formula; symmetry; system; method; remark; result
Li2TlAsO4; #121; -; MACE-MPA-0 (machine-learned potential); -; energy of formation -1.7 eV/atom
ordered Ge0.75Si0.25; #51; (010) biaxial strain, ε = -3%; HSE06; doubtful; calculated smallest direct gap 0.568 eV
RbCa2O6I; #148; -; TASK; -; mean electron mass 0.97 m_e
antiperovskite tetracobalt nitride; -; -; r2SCAN; -; net moment 1.4 μB/atom
In2Ga2AsSb3; #25; -; r2SCAN; -; calculated band gap 0.0 eV
Cd5SSeTe3; R3m; -1.6% uniaxial strain along [0001]; DD-r2SCANH; -; calculated band gap 1.4 eV
Hf2Sn3S4Se6; P3m1; -; rVV10; -; mean electron mass 0.55 m_e
ordered SnS0.25Se0.75; #47; -; PBEsol; without LO-TO splitting; top optical phonon 173 cm-1